{"compound": "EuCo2P2", "space_group": "I4/mmm, No. 139", "method": "HSE06", "volume per atom [Å³ per atom]": 15.1}
{"compound": "Ag3In2", "space_group": "P-3m1, No. 164", "method": "MACE-MPA-0 (machine-learned potential)", "volume per atom [Å³ per atom]": 22.1}
{"compound": "cubic antiperovskite Mg3NSb", "method": "LDA", "volume per atom [Å³ per atom]": 15.8}
{"compound": "Mg2HgZn2O5", "space_group": "R3m, No. 160", "system": "at a pressure of 12 GPa", "method": "CHGNet 0.3.0+D3(BJ) (machine-learned potential)", "volume per atom [Å³ per atom]": 12.0}